tetragonal Ra3In2O6 in I4/mmm; r²SCAN; mean net atomic charge of Ra from Bader analysis 1.58 e; mean net atomic charge of In from Bader analysis 1.81 e; mean net atomic charge of O from Bader analysis -1.39 e
orthorhombic Ca6Ag5 in Immm; r²SCAN; mean net atomic charge of Ca from Bader analysis 1.30 e; mean net atomic charge of Ag from Bader analysis -1.56 e
cubic V3Ir4Al8 in Pm-3m; r²SCAN; mean net atomic charge of V from Bader analysis 0.62 e; mean net atomic charge of Ir from Bader analysis -4.25 e; mean net atomic charge of Al from Bader analysis 1.89 e
monoclinic Pd3InSb2 in P21/m; r²SCAN; mean net atomic charge of Pd from Bader analysis -0.46 e; mean net atomic charge of In from Bader analysis 0.68 e; mean net atomic charge of Sb from Bader analysis 0.36 e
tetragonal BaZnPF in P4/nmm; r²SCAN; mean net atomic charge of Ba from Bader analysis 1.57 e; mean net atomic charge of Zn from Bader analysis 0.61 e; mean net atomic charge of P from Bader analysis -1.32 e; mean net atomic charge of F from Bader analysis -0.85 e
tetragonal LaAgIn6 in P4/mmm; r²SCAN; mean net atomic charge of La from Bader analysis 1.46 e; mean net atomic charge of Ag from Bader analysis -0.53 e; mean net atomic charge of In from Bader analysis -0.16 e
rhombohedral Ca2PbZrO6 in R3; r²SCAN; mean net atomic charge of Ca from Bader analysis 1.60 e; mean net atomic charge of Pb from Bader analysis 2.13 e; mean net atomic charge of Zr from Bader analysis 2.64 e; mean net atomic charge of O from Bader analysis -1.33 e
Mg2CuGe in P21/m; r²SCAN; mean net atomic charge of Mg from Bader analysis 1.55 e; mean net atomic charge of Cu from Bader analysis -1.38 e; mean net atomic charge of Ge from Bader analysis -1.71 e
orthorhombic Ag3In2Ga in Cmcm; r²SCAN; mean net atomic charge of Ag from Bader analysis -0.29 e; mean net atomic charge of In from Bader analysis 0.35 e; mean net atomic charge of Ga from Bader analysis 0.16 e
cubic Rb2CaMgBr6 in Fm-3m; r²SCAN+rVV10; mean net atomic charge of Rb from Bader analysis 0.88 e; mean net atomic charge of Ca from Bader analysis 1.55 e; mean net atomic charge of Mg from Bader analysis 1.72 e; mean net atomic charge of Br from Bader analysis -0.84 e
rhombohedral SrCa2Pd3Pt6 in R-3m; r²SCAN; mean net atomic charge of Sr from Bader analysis 1.45 e; mean net atomic charge of Ca from Bader analysis 1.42 e; mean net atomic charge of Pd from Bader analysis -0.22 e; mean net atomic charge of Pt from Bader analysis -0.61 e
Ag2Hf(BO3)2 in C2/m; r²SCAN; mean net atomic charge of Ag from Bader analysis 0.71 e; mean net atomic charge of Hf from Bader analysis 2.80 e; mean net atomic charge of B from Bader analysis 2.42 e; mean net atomic charge of O from Bader analysis -1.51 e
orthorhombic Tl3WO7 in Cmcm; r²SCAN; mean net atomic charge of Tl from Bader analysis 1.51 e; mean net atomic charge of W from Bader analysis 3.15 e; mean net atomic charge of O from Bader analysis -1.10 e
monoclinic LaPt2Si2 in P21/c; r²SCAN; mean net atomic charge of La from Bader analysis 1.64 e; mean net atomic charge of Pt from Bader analysis -1.55 e; mean net atomic charge of Si from Bader analysis 0.73 e
triclinic Li3BiO(OH)4·2H2O in P-1; r²SCAN+rVV10; mean net atomic charge of Li from Bader analysis 0.91 e; mean net atomic charge of Bi from Bader analysis 1.87 e; mean net atomic charge of O from Bader analysis -1.34 e; mean net atomic charge of H from Bader analysis 0.60 e
monoclinic C14H8N2O2 in P21/c; r²SCAN+rVV10; mean net atomic charge of C from Bader analysis 0.29 e; mean net atomic charge of H from Bader analysis 0.08 e; mean net atomic charge of O from Bader analysis -1.13 e; mean net atomic charge of N from Bader analysis -1.22 e
rhombohedral Mg2Cu3Ge in R-3m; r²SCAN; mean net atomic charge of Mg from Bader analysis 1.58 e; mean net atomic charge of Cu from Bader analysis -0.74 e; mean net atomic charge of Ge from Bader analysis -0.93 e
triclinic C14H12Cl6Si2 in P-1; r²SCAN+rVV10; mean net atomic charge of Si from Bader analysis 2.93 e; mean net atomic charge of C from Bader analysis -0.13 e; mean net atomic charge of H from Bader analysis 0.05 e; mean net atomic charge of Cl from Bader analysis -0.77 e
rhombohedral Cs2CuNi3F12 in R-3m; r²SCAN+U; mean net atomic charge of Cs from Bader analysis 0.95 e; mean net atomic charge of Cu from Bader analysis 1.75 e; mean net atomic charge of Ni from Bader analysis 1.61 e; mean net atomic charge of F from Bader analysis -0.71 e
tetragonal Cs3In2I7 in I4/mmm; r²SCAN+rVV10; mean net atomic charge of Cs from Bader analysis 0.85 e; mean net atomic charge of In from Bader analysis 0.91 e; mean net atomic charge of I from Bader analysis -0.62 e
Ca8AuP5 in I-4; r²SCAN; mean net atomic charge of Ca from Bader analysis 1.41 e; mean net atomic charge of Au from Bader analysis -1.12 e; mean net atomic charge of P from Bader analysis -2.03 e
orthorhombic WMoC2 in Imm2; r²SCAN; mean net atomic charge of W from Bader analysis 1.49 e; mean net atomic charge of Mo from Bader analysis 1.31 e; mean net atomic charge of C from Bader analysis -1.40 e
tetragonal Pd8In2S in P4/mmm; r²SCAN; mean net atomic charge of Pd from Bader analysis -0.16 e; mean net atomic charge of In from Bader analysis 0.86 e; mean net atomic charge of S from Bader analysis -0.41 e
triclinic P4O7S in P-1; r²SCAN+rVV10; mean net atomic charge of P from Bader analysis 2.98 e; mean net atomic charge of O from Bader analysis -1.56 e; mean net atomic charge of S from Bader analysis -0.98 e